Crystal; Space group; Case; Functional; Defect formation enthalpy with the Fermi energy at midgap [eV]
Ca1 O2 Zn1; Pna2₁; substitutional Al on the Zn site (AlZn), optimal growth conditions for forming the defect; r2SCAN with HSE06 band edges; -0.98